Computed values

Q: What does r²SCAN give for Al$_3$O$_5$H [Cc]?
A: The formation energy from the elements is -2.91 eV atom⁻¹.

Task: estimate the r²SCAN result for AlFe$_2$B$_2$(041) [Pbam].
Answer: surface energy 2.34 J/m2

Q: What does r²SCAN give for Ta4Nb2Mn7 [R-3m]?
A: The G is 98 GPa and the elastic modulus is 236 GPa.

Task: estimate the r²SCAN+rVV10 result for FeGeS$_2$ [P2$_1$/m].
Answer: formation energy from the elements -0.33 eV atom⁻¹

Task: estimate the r²SCAN result for the (11-20) surface of rhombohedral LaAlO3 [R-3c].
Answer: surface energy 1.51 J/m2

Task: estimate the r²SCAN result for Ru$_7$B$_3$ [P6$_3$mc].
Answer: ρ$_{calc}$ 10.84 g/cc, decomposition energy (negative if stable) 72 meV atom⁻¹, cohesion energy 6.41 eV atom⁻¹ and D(E$_F$) 0.81 per eV per atom
Measurements on it find a density of 10.789 g/cm³ (X-ray).

Q: What does r²SCAN give for Ba3ZrO5 [P2/c]?
A: The magnetization M is 0.00 μ_B/atom.

Q: What does r²SCAN give for Fe$_7$TaC(221) [Cmmm]?
A: The surface energy is 2.39 J/m2.